Calculated properties

Task: estimate the HSE06 on r2SCAN+rVV10 geometries result for an α-In2Se3-type In2Se2Te monolayer ordered Se-In-Se-In-Te upward (reversed form, fourfold metal above, in the cell of the polar form with fourfold metal below) (remark: not checked against measurements).
Answer: total energy minus that of the polar structure 1.10 meV per 5-atom cell and change in electrostatic potential from the vacuum below to the vacuum above 1.544 V